- gas-phase ion-pair formation e⁻ + PEt → P⁻ + C2H5⁺ + e⁻: r2SCAN-D4//ωB97X-D3(BJ) (remark: not checked against measurements) thermochemical threshold at 0 K 10.03 eV
- gas-phase dissociative ionization e⁻ + MoO2(acac) → MoO2⁺ + acac + 2 e⁻, acac: acetylacetonato: ωB97M-V//ωB97X-D3(BJ) (remark: not checked against measurements) thermochemical threshold at 0 K 13.85 eV
- gas-phase dissociative ionization e⁻ + Si(NH2)(OMe) → Si(NH2) + OCH3⁺ (rearranged) + 2 e⁻: PBE0-D3(BJ)//ωB97X-D3(BJ) (remark: not checked against measurements) thermochemical threshold at 0 K 11.72 eV
- e + MgI(OH) → OH + MgI+ + 2e (dissociative ionization, gas phase): CCSD(T)//ωB97X-D3(BJ) (remark: not checked against measurements) thermochemical threshold at 0 K 12.11 eV
- gas-phase dissociative ionization e⁻ + n-C3F7OCF=CF2 → n-C3F7 + CF2CFO⁺ + 2 e⁻, parent molecule: perfluoro(propyl vinyl ether): B2GP-PLYP-D3(BJ)//ωB97X-D3(BJ) (remark: this method's mean absolute error is over its lab check's limit) thermochemical threshold at 0 K 11.59 eV
- gas-phase dissociative electron attachment e⁻ + Ir(acac)(C4H6) → Ir(C4H6)⁻ + acac, acac: acetylacetonato, ligand: butadiene: ωB97M-V//ωB97X-D3(BJ) (remark: not checked against measurements) thermochemical threshold at 0 K 4.13 eV
- gas-phase dissociative ionization e⁻ + MgEtCl → MgCl + C2H5⁺ + 2 e⁻: PBE0-D3(BJ)//ωB97X-D3(BJ) (remark: not checked against measurements) thermochemical threshold at 0 K 10.40 eV
- electron-induced cleavage of a free SnF4(CO) molecule into neutral SnF4, the CO⁺ fragment ion and 2 outgoing electrons: B2GP-PLYP-D3(BJ)//ωB97X-D3(BJ) (remark: not checked against measurements) thermochemical threshold at 0 K 14.28 eV